Simulation summary

HfZrO<sub>4</sub> [Cmmm], Re substituting for Zr, each chemical potential set to the energy per atom of the pure element; HSE06 (remark: a hybrid suits this metal reservoir poorly; not checked against measurements); energy of formation for net charge -1 with the electron chemical potential at the VBM 11.22 eV; energy of formation for net charge -2 with the electron chemical potential at the VBM 16.15 eV
zincblende SiC, B substituting for C adjacent to B substituting for C, 3C polytype, charge +1, spin 1/2, about Cs symmetry, nucleus: C with 4 Si at 1.84 to 1.91 Å, 3.14 Å from the atom with the most spin; PBEsol on HSE06 geometries (remark: probably depends on the cell's size); carbon-13 contact hyperfine coupling 2.79 MHz; axial component b of the carbon-13 hyperfine tensor (A∥ = a + 2b) 3.85 MHz; local spin population from Voronoi analysis 0.034 electrons